Computed values

MACE-MPA-0 (machine-learned potential) run on tetragonal Co3 Zn2 (P4/mmm) finished: bulk modulus = 150 GPa
vdW-DF run on tetragonal Cu1 O4 Sn3 (P4mm) finished: density of states within about 0.4 eV of the Fermi level = 0.225 states/eV per atom
DFT (PBEsol) run on BaAu2 (P6/mmm) finished: density of states within about 0.2 eV of the Fermi level = 0.317 states/eV per atom, shear modulus (Hill average) = 18.41 GPa, Young's modulus (Hill average) = 49.51 GPa, elastic constant C11 = 102.9 GPa, elastic constant C12 = 73.37 GPa, elastic constant C13 = 34.68 GPa
PBEsol+DMFT run on hexagonal Fe6 In1 Si1 (P-6m2) finished: largest lasting moment of a d shell in the paramagnet = 1.530 μB, largest instantaneous moment of a d shell = 2.202 μB, mass enhancement of the quasiparticles = 3.883
PET-OMat-S (machine-learned potential) run on ZrSeTe (P3m1) (remark: doubtful: it includes the strain energy of another functional's geometry) finished: energy relative to the P21/m order = 0.079 meV/atom
rSCAN run on tetragonal Ni1 Pt3 (P4/mmm) (remark: not the ground state) finished: density of states within about 0.2 eV of the Fermi level = 0.788 states/eV per atom, mean Fermi velocity = 4.881 10⁵ m/s, spin polarisation near the Fermi level = -36.35 %, largest spin moment on one atom = 1.049 μB
DFT (r2SCAN) run on tetragonal Mn1 Pt7 (I4/mmm), +2.25% uniaxial strain along [001], other dimensions held finished: net magnetic moment = 0.00 μB per atom
r2SCAN+D3(BJ) run on triclinic C4H9NO2Se (P-1), -0.5% uniaxial strain along [010] (remark: doubtful) finished: mean electron effective mass = 2.12 electron masses